| crystal | space group | system | functional | remark | result |
|---|---|---|---|---|---|
| (001) monoclinic ZrGeSi surface | C2/c, monoclinic | thickness t = 6.8 Å | DFT (PBEsol) | - | density of states within about 0.2 eV of the Fermi energy 0.724 states/eV per atom |
| TiNiSi₂ | - | slab model of the (100) surface, ~8 Å thick, indexed on the ordered crystal's axes, outermost Ti replaced by Zr | RPBE | - | density of states within about 0.2 eV of the Fermi energy 0.390 states/eV per atom |
| Ga | R-3m | (0001) surface, 12.3 Å film | DFT (PBEsol) | - | density of states within about 0.2 eV of the Fermi energy 0.463 states/eV per atom |
| orthorhombic NbPt₂ | Immm, orthorhombic | - | DFT (PBE) | - | density of states within about 0.2 eV of the Fermi energy 0.577 states/eV per atom; mean magnitude of the group velocity on the Fermi surface 5.897 10⁵ m/s |
| C54 TiSi2 | Fddd | (001) surface, 6.4 Å film | DFT (PBE) | - | density of states within about 0.2 eV of the Fermi energy 0.938 states/eV per atom |
| (100) orthorhombic HfNb₃N₄ surface | Imm2, orthorhombic | thickness t = 6.0 Å | DFT (PBE) | - | density of states within about 0.2 eV of the Fermi energy 0.588 states/eV per atom |
| (111) cubic La₃Ga surface | Pm3̄m, cubic | thickness t = 8.6 Å | DFT (PBE) | - | density of states within about 0.2 eV of the Fermi energy 1.286 states/eV per atom |
| (001) monoclinic ordered W₀.₅Mo₀.₅ surface | P2₁/m, monoclinic | thickness t = 15.4 Å | r2SCAN meta-GGA | - | density of states within about 0.2 eV of the Fermi energy 0.600 states/eV per atom |
| monoclinic MoReS₄ | Cm, monoclinic | two-dimensional crystal, N = 2 layers | DFT (PBE) | - | density of states within about 0.2 eV of the Fermi energy 0.475 states/eV per atom |
| (0001) D019 MoCo₃ surface | P6₃/mmc, hexagonal | thickness t = 4.1 Å | r2SCAN meta-GGA | doubtful | density of states within about 0.2 eV of the Fermi energy 0.903 states/eV per atom; spin polarization near the Fermi level -28.11 %; highest spin magnetic moment among all atomic sites 1.335 Bohr magnetons |
| ScNbGa2 | - | (110) film, about 8 Å thick | r2SCAN meta-GGA | - | density of states within about 0.2 eV of the Fermi energy 0.612 states/eV per atom |
| tetragonal MoCrAl | I4mm, tetragonal | - | r2SCAN meta-GGA | doubtful | density of states within about 0.2 eV of the Fermi energy 0.814 states/eV per atom; mean magnitude of the group velocity on the Fermi surface 3.103 10⁵ m/s |
| hcp Pb | P63/mmc | (0001) surface, 8.8 Å film | DFT (PBEsol) | - | density of states within about 0.2 eV of the Fermi energy 0.954 states/eV per atom |
| 6R-TaS₂ | R3m, rhombohedral | two-dimensional crystal, N = 4 layers | optB88-vdW | - | density of states within about 0.2 eV of the Fermi energy 0.586 states/eV per atom |
| (001) orthorhombic W₂Mo surface | Fmmm, orthorhombic | thickness t = 6.7 Å | DFT (PBE) | - | density of states within about 0.2 eV of the Fermi energy 0.894 states/eV per atom |
| La | - | slab model of the (0001) surface, approximately 9 Å thick, with Y on the outermost La sites | DFT (PBE) | - | density of states within about 0.2 eV of the Fermi energy 2.514 states/eV per atom |